{"formula": "Al₄CoCu₂Ir", "sg": "No. 35", "case": "Co-site Fe, 1 in 4", "xc": "DFT (PBE)", "electronic DOS in a window of about ±0.4 eV centered on the Fermi energy [states/eV per atom]": 0.133}
{"formula": "Sn5ZnO6", "sg": "Pmm2", "xc": "SevenNet-0+D3(BJ) (machine-learned potential)", "bulk modulus K [GPa]": 26}
{"formula": "Ca₃OSi", "sg": "No. 74", "case": "neutral Ca monovacancy (11-fold site), 30-atom cell, from the pure elements", "xc": "MACE-MPA-0 (machine-learned potential)", "defect formation energy [eV]": 1.7}
{"formula": "C54 titanium disilicide", "case": "(001) surface plane, 10.7 Å film", "xc": "DFT-LDA", "γ_surf [J/m2]": 2.3}